Computed values

V_O with 2 N substituting for 2 adjacent O, near the amorphous ZrO₂/amorphous Al₂O₃ interface (a-Al₂O₃ side of interface 1, d = 0.1 Å) was studied in HISS (remark: one site in one model; includes a wider rearrangement of the stack; a lower structure may be missing; involves a charge at which two N have bonded as N2 or its anion; a nearby site is lower; a lower state of another sort isn't counted; not checked against measurements), where its passivation reaction energy (negative if exothermic) exchanging atoms with N2 molecules and O2 molecules (Fermi level at mid-gap of amorphous ZrO2) equals 7.92 eV.